r2SCAN+rVV10 run on orthorhombic LaSn2Sb2 (Cmcm, orthorhombic) finished: resistivity times mean free path along worst axis = 125 ×10⁻¹⁶ Ω m²
hybrid DFT (HSE06) run on triclinic Tl2CuI2F2 (P-1, triclinic) finished: sizes of the largest moments within atomic spheres (Cu) = 0.67 μB
DFT (r2SCAN) run on monoclinic La3RuCu (C2/m, monoclinic) finished: electrons per atom (filled shells, La 5d) = 2.3, band centre from the Fermi level (filled shells, La 5d) = -1.64 eV, electrons per atom (filled shells, La 4f) = 0.2, band centre from the Fermi level (filled shells, La 4f) = -1.57 eV, electrons per atom (filled shells, Ru 4d) = 7.3, band centre from the Fermi level (filled shells, Ru 4d) = -2.02 eV
DFT (r2SCAN) run on tetragonal MgAg2Ga2 (I4/mmm, tetragonal) finished: permittivity at 633 nm (ε1) = -19, permittivity at 633 nm (ε2) = 19
r2SCAN+rVV10 run on monoclinic Nb2PtSe2S4 (C2/m, monoclinic) finished: permittivity at 633 nm (ε1) = 10, permittivity at 633 nm (ε2) = 7.1
DFT (r2SCAN) run on tetragonal Ni3Pt (I4/mmm, tetragonal) finished: site moments (Pt) = 0.35 μB
r2SCAN+U shifted to the HSE06 gap run on monoclinic ordered NaW0.5Mo0.5O3 (P21/c, monoclinic) finished: refractive index at long wavelengths = 2.81, electronic permittivity = 7.91, refractive index at 589 nm = 2.77, birefringence at long wavelengths = 0.286, birefringence at 589 nm = 0.908, onset of direct absorption at 1 per μm = 1.08 eV
DFT (r2SCAN) run on Co2ZnGa (I4/mmm) finished: states at the Fermi level = 0.54 per eV per atom
DFT (r2SCAN) run on cubic La12Co6Sb (Im-3, cubic) finished: states at the Fermi level per eV per atom of its element (La 5d) = 0.58, states at the Fermi level per eV per atom of its element (La 4f) = 0.057, states at the Fermi level per eV per atom of its element (Co 3d) = 0.42, states at the Fermi level per eV per atom of its element (Sb 5s) = 0.023, states at the Fermi level per eV per atom of its element (Sb 5p) = 0.15
r2SCAN shifted to the HSE06 gap + SOC run on monoclinic YBiSe3 (P21/m, monoclinic) finished: theoretical onset above band gap = 0.19 eV, onset of direct absorption at 10 per μm = 1.73 eV, direct absorption at 589 nm = 14 per μm, efficiency of an ideal solar cell 0.5 μm thick by direct absorption = 26.5 %
DFT (r2SCAN) run on rhombohedral AuInS2 (R-3m, rhombohedral) finished: mean Bader charge (Au) = 0.18 e, mean Bader charge (In) = 1.45 e, mean Bader charge (S) = -0.81 e
DFT (r2SCAN) run on Y2RhGa6 (P-3m1) finished: mean Bader basin volume (Y) = 15.9 Å³, mean Bader basin volume (Rh) = 20.7 Å³, mean Bader basin volume (Ga) = 18.6 Å³
r2SCAN+rVV10 run on monoclinic C14H8AgN5 (C2/c, monoclinic) finished: shear modulus = 8.6 GPa, Young's modulus = 22.8 GPa, Poisson ratio = 0.33, density = 1.98 g/cm³, hydrostatic bulk modulus = 15.1 GPa, universal anisotropy index = 7.5
DFT (r2SCAN) run on orthorhombic HgSO4 (Pmn21, orthorhombic) finished: elastic constant (C11) = 164 GPa, elastic constant (C12) = 60.8 GPa, elastic constant (C13) = 69.1 GPa, elastic constant (C22) = 86.4 GPa, elastic constant (C23) = 41.8 GPa, elastic constant (C33) = 93.9 GPa
DFT (r2SCAN) run on NiPtGa4 (P4/mmm) finished: elastic constant (C11) = 172 GPa, elastic constant (C12) = 90.2 GPa, elastic constant (C13) = 115 GPa, elastic constant (C33) = 171 GPa, elastic constant (C44) = 43.5 GPa, elastic constant (C66) = 28.4 GPa
DFT (r2SCAN) run on MgHfZn3 (Cmcm) finished: electrons per atom (filled shells, Hf 5d) = 3.8, band centre from the Fermi level (filled shells, Hf 5d) = -2.08 eV, electrons per atom (filled shells, Zn 3d) = 9.9, band centre from the Fermi level (filled shells, Zn 3d) = -7.53 eV
DFT (r2SCAN) run on BaAg2ZnF6 (P21/c) finished: electron effective mass = 0.50 electron masses
DFT (r2SCAN) run on tetragonal Pd2RhSn (P4/mmm, tetragonal) finished: width of hyperbolic range = 0.00 eV, mean interband ε2 from 800 to 2500 nm = 34
DFT (r2SCAN) run on Rb2CuCl2F4 (I4/mmm) finished: electron effective mass = 0.89 electron masses
r2SCAN+U run on rhombohedral NaSc2UO6 (R3, rhombohedral) finished: electron mass (in the ab plane) = 4.8 m_e, electron mass (along c) = 21 m_e
r2SCAN+rVV10 run on orthorhombic Sr2SnGeTe5 (Cmc21, orthorhombic) finished: electrons per atom (filled shells, Te 5s) = 1.8, band centre from the Fermi level (filled shells, Te 5s) = -11.05 eV, electrons per atom (filled shells, Te 5p) = 4.7, band centre from the Fermi level (filled shells, Te 5p) = -2.47 eV
r2SCAN+rVV10 run on cubic Th3As4 (I-43d, cubic) finished: shear modulus = 57.5 GPa, Young's modulus = 146 GPa, Poisson ratio = 0.27, density = 9.47 g/cm³, hydrostatic bulk modulus = 105 GPa, universal anisotropy index = 0.02
DFT (r2SCAN) run on BaAgGaSn2 (I-4m2) finished: states at the Fermi level per eV per atom of its element (Ba 5d) = 0.18, states at the Fermi level per eV per atom of its element (Ag 4d) = 0.044, states at the Fermi level per eV per atom of its element (Ga 4s) = 0.11, states at the Fermi level per eV per atom of its element (Ga 4p) = 0.16, states at the Fermi level per eV per atom of its element (Sn 5s) = 0.030, states at the Fermi level per eV per atom of its element (Sn 5p) = 0.29
r2SCAN+rVV10 run on YVSeS3 (P-1) finished: hole density of states mass = 3.4 m_e, effective density of valence states at 300 K = 1.6e+20 per cm³, distance to the next valence band = 0.26 eV
DFT (r2SCAN) run on monoclinic ZrTaRu2Si2 (Pm, monoclinic) finished: states at the Fermi level = 0.45 per eV per atom
r2SCAN+rVV10 run on monoclinic CsRbAgBi (P21/m, monoclinic) finished: electron effective mass = 0.26 electron masses
DFT (r2SCAN) run on rhombohedral CaIn2SnO6 (R3, rhombohedral) finished: elastic constant (C11) = 269 GPa, elastic constant (C12) = 139 GPa, elastic constant (C13) = 102 GPa, elastic constant (C33) = 215 GPa, elastic constant (C44) = 64.8 GPa, elastic constant (C14) = 6.6 GPa
DFT (r2SCAN) run on monoclinic Sr3Ca6Mg (P21/m, monoclinic) finished: states at the Fermi level = 1.21 per eV per atom
DFT (r2SCAN) run on tetragonal FeCo3 (P4/nmm, tetragonal) finished: reflectance (450 nm) = 51 %, reflectance (550 nm) = 48 %, reflectance (633 nm) = 53 %, reflectance (650 nm) = 54 %
DFT (r2SCAN) run on tetragonal HfZr2NbN (P4/mmm, tetragonal) finished: colour CIELAB (L*) = 79, colour CIELAB (a*) = 2, colour CIELAB (b*) = 4, colour CIELAB (C*) = 4
r2SCAN+rVV10 run on tetragonal ordered Cs0.25Rb0.25K0.5H (I4/mmm, tetragonal) finished: nearest neighbours (Rb–H) = 2.85 Å, nearest neighbours (Cs–H) = 2.96 Å, nearest neighbours (K–H) = 2.96 Å
r2SCAN+rVV10 run on Pb2InUS6 (R3) finished: nearest neighbours (In–S) = 2.58 Å, nearest neighbours (U–S) = 2.59 Å, nearest neighbours (Pb–S) = 2.95 Å